Simulation summary

GGA-PBEsol predicts that the (110) surface of Zr5RhZn4 (P4/mmm) (9.4 Å film) has an electron work function of 4.14 eV.

HSE predicts that a neutral missing Sn atom (4-fold site) in tetragonal Sn$_{3}$Rh$_{4}$Ca$_{2}$Sb (P$\bar{4}$m2, No. 115) (30-atom cell) has a density of states within about 0.4 eV of the Fermi energy of 0.398 states/eV per atom.